Calculated properties

Q: What does r²SCAN-L give for Al6IrLa (space group P4/mmm)?
A: The formation energy is -0.61 eV per atom.

Q: What does MACE-MPA-0 (machine-learned potential) give for Pt8Nb (space group I4/mmm)?
A: The formation energy is -0.38 eV per atom.

Q: What does PBEsol give for Sc3GaN4 (space group Imm2)?
A: The formation energy is -1.51 eV per atom.

Q: What does r2SCAN give for TaTiO4 (space group P21/c)?
A: The formation energy is -3.16 eV per atom.

Task: estimate the LDA result for Al2ZnSnN4 (space group Pm).
Answer: formation energy -1.07 eV per atom

Task: estimate the r2SCAN result for Ti7Cu4Co (space group Cmm2).
Answer: formation energy 0.03 eV per atom

Task: estimate the PBEsol result for CoPbCsH6 (space group Cm).
Answer: formation energy -0.08 eV per atom

Task: estimate the HSE06 result for UPS (space group I4/mmm) (remark: doubtful: it includes the strain energy of another functional's geometry).
Answer: formation energy -1.55 eV per atom

Q: What does revTPSS give for HfAc2N2Se2 (space group I4/mmm)?
A: The formation energy is -1.91 eV per atom.

Q: What does PBEsol give for Al5Cu2NiCo2 (space group Cm)?
A: The formation energy is -0.40 eV per atom.

Task: estimate the MACE-MPA-0 (machine-learned potential) result for CdCoLa2Mg (space group P4/mmm).
Answer: formation energy -0.17 eV per atom

Q: What does rMS-RPBEl give for ReNa2RbO4 (space group I-4) (remark: doubtful: it includes the strain energy of another functional's geometry)?
A: The formation energy is -1.42 eV per atom.

Q: What does SCAN give for In2Rh (space group Fm-3m) (remark: doubtful: it includes the strain energy of another functional's geometry)?
A: The formation energy is -0.38 eV per atom.

Task: estimate the PET-OMat-S (machine-learned potential) result for Pt6HfGe4 (space group P-6m2).
Answer: formation energy -0.49 eV per atom

Task: estimate the PBEsol result for La2YScGa4 (space group P4/mmm).
Answer: formation energy -0.60 eV per atom

Task: estimate the r2SCAN result for Co3Ge2 (space group P4/mmm).
Answer: formation energy 0.06 eV per atom

Q: What does LDA give for In5RhSc (space group P4/mmm)?
A: The formation energy is -0.44 eV per atom.

Q: What does SCAN give for InAl4P2As3 (space group Imm2)?
A: The formation energy is -0.59 eV per atom.

Q: What does PBEsol give for Ga2CoMgCa (space group P4/mmm)?
A: The formation energy is -0.25 eV per atom.

Task: estimate the rev-vdW-DF2 result for C6Cl3F3 (space group C2/c).
Answer: formation energy -0.50 eV per atom

Q: What does r2SCAN give for Ga5Al3As8 (space group R3m)?
A: The formation energy is -0.52 eV per atom.

Task: estimate the PBEsol result for Zn3Mg2S2Te3 (space group R3m).
Answer: formation energy -0.69 eV per atom

Task: estimate the PBEsol result for PdTa2Si2 (space group P4/mbm).
Answer: formation energy -0.54 eV per atom

Q: What does PET-OMat-S (machine-learned potential) give for Sn2Si7C (space group R3m)?
A: The formation energy is 0.23 eV per atom.

Task: estimate the LDA result for Ag2GeSSe2 (space group Cmc21) (remark: doubtful: it includes the strain energy of another functional's geometry).
Answer: formation energy -0.12 eV per atom

Q: What does PBEsol give for Ag3Ta5 (space group Cmm2)?
A: The formation energy is 0.15 eV per atom.

Task: estimate the r2SCAN result for SnNiCo (space group P-62m).
Answer: formation energy 0.27 eV per atom

Q: What does MACE-MPA-0 (machine-learned potential) give for In2Cu2Ni2TiHf (space group I-4)?
A: The formation energy is -0.16 eV per atom.

Q: What does AM05 give for Ru2BiKO6 (space group P4/mmm) (remark: doubtful: it includes the strain energy of another functional's geometry)?
A: The formation energy is -1.05 eV per atom.

Q: What does LDA give for SnCu (space group P6/mmm)?
A: The formation energy is 0.09 eV per atom.

Task: estimate the PBEsol result for V2BiF9 (space group P321).
Answer: formation energy -2.68 eV per atom

Q: What does PET-OMat-S (machine-learned potential) give for V2MoSi2 (space group P4/mbm)?
A: The formation energy is -0.44 eV per atom.